Within HSE06, H-adatom-decorated Cr_Mo in isolated 1L 2H-MoS2 (remark: not checked against measurements) is found to have a complex binding energy (neutral defects, positive means attraction) of 1.11 eV.